Simulation summary

1. CdZnSe2 [R3m], +1% biaxial strain in the (0001) plane: RPBE volume 28.2 Å³ per atom
2. ordered W$_{0.5}$Mo$_{0.5}$Te$_2$ [P$\bar{3}$m1, #164], -2% uniaxial strain along [0001]: rev-vdW-DF2 energy relative to the unstrained cell 1.741 meV/atom, uniaxial stress, positive in tension -1.081 GPa
3. ordered ScAl$_{0.5}$Ga$_{0.5}$O$_3$ [R3, #146]: DFT-HSE06 calculated band gap 6.22 eV
4. SiC$_3$ [P$\bar{4}$m2, #115]: DFT-PBE elastic constant C33 661.7 GPa, elastic constant C44 301.0 GPa, Poisson's ratio (Hill average) 0.141, Vickers hardness (empirical estimate) 39.27 GPa, longitudinal speed of sound in a polycrystal 13.74 km/s, transverse speed of sound in a polycrystal 8.883 km/s
5. ordered Ga$_{0.5}$Al$_{0.5}$As$_{0.5}$Sb$_{0.5}$ [R3m, #160]: DFT-PBE (remark: doubtful: the gap is so narrow that the bands may be inverted) mean electron effective mass 0.05 electron masses
6. Zr$_2$AgC [P6$_3$/mmc, #194], on the lattice of Zr2InC: DFT-r2SCAN density of states within about 0.2 eV of the Fermi level 0.840 states/eV per atom
7. BiVS4 [P2/m], +3% biaxial strain in the (100) plane: PBE+D3(BJ) lattice constant a 5.133 Å, lattice constant b 3.613 Å, lattice constant c 6.782 Å, density 5.136 g/cm³, mean distance to the nearest neighbour 2.435 Å, shortest distance from S to its first shell of neighbours 2.339 Å
8. ordered Mg$_{0.5}$Zn$_{0.5}$Sc$_2$O$_4$ [F$\bar{4}$3m, #216], +2.4% uniaxial strain along [001]: WC calculated smallest direct gap 3.471 eV
9. ordered Sn$_{0.75}$Ge$_{0.25}$Se$_2$ [P2/m, #10], -1% uniaxial strain along [100]: DFT (LDA) calculated band gap 0.00 eV
10. ordered Sn$_{0.5}$Ge$_{0.5}$O$_2$ [Cmmm, #65], +1.2% uniaxial strain along [010]: PET-OMat-S (machine-learned potential) lowest optical phonon at the zone centre (negative if imaginary) 65.52 cm⁻¹
11. HfV2O6 [P-3m1]: optB86b-vdW net magnetic moment 0.22 μB per atom
12. ordered W$_{0.5}$Mo$_{0.5}$S$_{0.5}$Te$_{1.5}$ [P3m1, #156]: rVV10 formation energy -0.25 eV per atom